DFT results

scheelite-type barium tungsten oxide in I4_1/a was studied in DFT-HSE06, where its calculated E_gap equals 6.34 eV.